Formula	Space group	Functional	Remark	Result
CuAsF5	No. 9	r2SCAN+rVV10	-	largest atomic moment 0.72 μB; magnetisation 0.00 T; lead of parallel spins over the best other order -93 meV per magnetic atom
ZnCo3O4	No. 121	r2SCAN+U	-	shear modulus 38 GPa; Young's modulus 104 GPa
CrHfNSe2	No. 2	r2SCAN+rVV10	the magnetic order is undecided	magnetic moment 0.60 μB per atom
CaMnHf2Se6	No. 5	DFT-r2SCAN	-	magnetic moment 0.00 μB per atom